Q: What does PET-OMat-S (machine-learned potential) give for InGa2B2As5 (R3m)?
A: The arithmetic mean of the Voigt and Reuss shear moduli is 39.62 GPa, the Young's modulus E in the Hill approximation is 100.1 GPa, the C11 is 114.6 GPa, the C12 is 39.84 GPa, the C13 is 42.00 GPa and the C33 is 168.0 GPa.